When Vac_Ge in quartz-type GeO₂ (charge -1, spin 1/2, about C1 symmetry, nucleus: Ge with 4 O at 1.73 to 1.74 Å, 4.42 Å from the atom with the most spin) is calculated with PBEsol on HSE06 geometries (remark: this charge is never the stable one; another electronic state than HSE06's; the isotropic part lacks core polarization), the isotropic ⁷³Ge hyperfine constant is 0.63 MHz and the anisotropic ⁷³Ge hyperfine coupling constant b (A∥ = a + 2b) is -0.13 MHz.
We ran r²SCAN+rVV10 on pseudomorphic Ir on Pt(111) (1 monolayer) (remark: the slab's magnetism may be an artefact) and found that its electronic work function (EWF) is 5.75 eV, its shortest adlayer–Pt(substrate) interatomic distance, first adlayer is 2.70 Å, its Bader charge per atom in the first layer is 0.00 e, its abs(ms) per atom in the topmost layer, Hirshfeld partitioning is 0.53 μB and its surface-layer d-band centre with respect to the Fermi level is -2.05 eV.